Simulation summary

| Formula | Space group | Functional | Result |
|---|---|---|---|
| MoAlAcO6 | P312 | r²SCAN | m* of holes parallel to the (001) plane 3.0 m_e; hole effective mass along the c axis 1.2 m_e |
| PdMg7 | R-3m | r²SCAN | PDOS(EF) of palladium 4d orbitals per eV per atom of Pd 0.088 |